DFT (PBE) predicts that the point defect I_Se (next to 2 Cd and 2 Hg) in Cd₃HgS₂Se₂ (Pmm2, no. 25) (1 out of 8) (remark: doubtful) has a substitution energy of 0.49 eV. PET-OMAD-S (machine-learned potential) gives Hf2ZrTiO8 (P-42m) (remark: doubtful: the cell and its end members may not have kept one structure) an energy of mixing from HfZrO4 and HfTiO4 in the Pban structure of -10.15 meV/atom. PBE+D3(BJ) gives MoSeTe (Pmma, no. 51) a formation energy of -0.46 eV per atom. PBE+D3(BJ)+U predicts that MgCd₂Zn₃S₃Se₃ (P31m, no. 157) has a volume of 23.0 Å³ per atom.